SnGeSi4 [#156], phosphorus substitutional on silicon (site 6 of 8), 12.5% P doping by LDA => theoretical gap between filled and empty levels 0.000 eV